| crystal | case | functional | remark | result |
|---|---|---|---|---|
| α-cristobalite SiO2(101) with 4.9 OCH3 per nm² | etch step (*O)3Si(OCH3) + H2O(g) → (*O)3Si(OH) + CH3OH(g) (H2O replacing OCH3), cell area 1.63 nm² | RPBE//r2SCAN+rVV10 | not checked against measurements | E_ads = E(surface + reactant) − E(surface) − E(reactant) -0.03 eV; ΔE (separated reactants → separated products) 0.04 eV; energy of the separated products relative to the separated reactants for the best site found -0.14 eV; adsorbed product complex energy with respect to the isolated reactants 0.10 eV; desorption energy of the gas-phase product -0.06 eV |
| fluorinated monoclinic ZrO2(-111) (F: 18.0 nm⁻²) | etch step HCl(g) → Cl (on 1 Zr) + H (on 1 O), with the surface's Zr-F, Zr-F and Zr-F formed, and F-Zr, Zr-F and Zr-F parted (HCl splitting its H-Cl bond, starting over Zr and O), cell area 1.33 nm² | rev-vdW-DF2//r2SCAN+rVV10 | not checked against measurements; the surface is metastable, as it has a lower form | E_ads = E(surface + reactant) − E(surface) − E(reactant) -0.30 eV; product energy relative to the separated reactants 0.66 eV |
| otherwise H-covered Si(001)-2×1 | reaction GeH3Cl(g) → GeH3* + Cl* (dissociative adsorption) at neighbouring atoms of two dimers in one row (bare Si and bare Si), 2.36 nm² cell | HSE06-D3(BJ)//r2SCAN+rVV10 | not checked against measurements | adsorption energy before reaction, E(adsorbed) − E(separated) -0.61 eV; reaction energy from separated reactants to product -3.10 eV |
| bare bixbyite In2O3(111) | etch step Br2(g) → Br (on 1 O) + Br (on 2 In) (Br2 breaking its Br-Br bond), 1.78 nm² cell | RPBE//r2SCAN+rVV10 | not checked against measurements | E_ads = E(surface + reactant) − E(surface) − E(reactant) -0.02 eV; product energy relative to the separated reactants -0.52 eV |
| Ge(111), with one H on each top Ge atom | etch step (*Ge)SiCl3 + H2O(g) → *GeH + SiCl3(OH)(g) (H2O breaking the last Si-Ge back bond), 1.25 nm² cell | rev-vdW-DF2//r2SCAN+rVV10 | not checked against measurements | E_ads = E(surface + reactant) − E(surface) − E(reactant) -0.19 eV; ΔE (separated reactants → separated products) -0.30 eV; adsorbed product complex energy with respect to the isolated reactants -0.62 eV; desorption energy of the gas-phase product 0.32 eV |
| NH2/NH-terminated β-Si3N4(0001) (6.0 and 6.0 nm⁻², respectively) | reaction N-Zr(NH2)2(NMe2)* + NH3 → N-Zr(NH2)3* + HNMe2 (co-reactant's ligand exchange; following N-H* + Zr(NMe2)4 → N-Zr(NMe2)3* + HNMe2 and then N-Zr(NMe2)3* + NH3 → N-Zr(NH2)(NMe2)2* + HNMe2 and then N-Zr(NH2)(NMe2)2* + NH3 → N-Zr(NH2)2(NMe2)* + HNMe2; the grafted Zr is bonded to one N, one NH and one NH2 of the surface), cell area 1.50 nm² | r2SCAN+rVV10 | not checked against measurements; includes a rearrangement of the surface | E(pre-reaction complex) − E(surface) − E(gas-phase reactant) -0.72 eV |
| amorphous HfO2 film surface carrying 6.7 fluorine atoms per nm² | ligand transfer F* + GeCl4 → Cl* + GeFCl3, which hands Cl to a top Hf atom (originally bonded to 5 F and 1 O), 1.19 nm² supercell | ωB97M-V//r2SCAN+rVV10 | not checked against measurements; one patch of a glass that a learned potential made; the surface is metastable, as it has a lower form | E_ads of the reactant prior to reaction (more negative = stronger binding) -0.78 eV; ΔE_rxn (separated reactants → separated products) 0.32 eV; final-state energy before desorption, relative to the separated reactants -0.30 eV; product desorption energy 0.62 eV |
| hydroxylated α-Al2O3(0001), with 15.3 bridging OH per nm² | reaction O-H* + AlMeCl2 → O-AlCl2* + CH4 (first ligand exchange), 1.37 nm² cell | r2SCAN+rVV10 | not checked against measurements | E(pre-reaction complex) − E(surface) − E(gas-phase reactant) -2.48 eV; ΔE_rxn (separated reactants → separated products) -3.12 eV; reaction energy ΔE at the best site sampled, with reactants and products at infinite separation -3.44 eV; reaction energy ΔE from non-interacting reactants to adsorbed products, desorption not included -3.36 eV; desorption energy of the gas-phase product 0.24 eV |
| Mo(110)-(2×1)-O surface (0.5 ML, threefold hollow sites) | reaction Si2Cl6 → SiCl3* + SiCl3* (dissociative adsorption; SiCl3 = trichlorosilyl), 1.12 nm² supercell | r2SCAN+rVV10 | not checked against measurements | adsorption energy before reaction, E(adsorbed) − E(separated) -0.77 eV; energy of the product at the best site found, relative to the separated reactants -2.40 eV |
| otherwise clean GaAs(001)-c(4×4)α | reaction AsH2C(CH3)3(g) + Cl* → AsHC(CH3)3* + HCl(g) (exchange with a surface group; the molecule's H atom bonds to the surface group's Cl atom, and the rest of the molecule stays on the surface) at a surface Ga atom, a neighbouring As bears H, the dimer is the middle one of its block, 1.28 nm² cell | rev-vdW-DF2//r2SCAN+rVV10 | not checked against measurements | adsorption energy before reaction, E(adsorbed) − E(separated) -0.91 eV; ΔE_rxn from the separated reactants to the separated products 0.25 eV |